With MACE-MPA-0 (machine-learned potential), we obtain for O_Cl (4-fold site) in potassium trichlorocadmate (KCdCl3) [Imma, #74] (1 of 18 replaced) a substitution energy E_sub of 1.57 eV.
Calculations on Ga_Pt in Mn2PtNi5 [Pbam, #55] (1 of 4 replaced) with DFT-r2SCAN yield a lattice parameter a of 5.101 Å, a b-axis length of 10.21 Å, a c-axis length of 3.626 Å, an avg. dopant–NN distance (12 neighbors) of 2.565 Å and a lattice volume change on a per-atom basis of -0.802 %.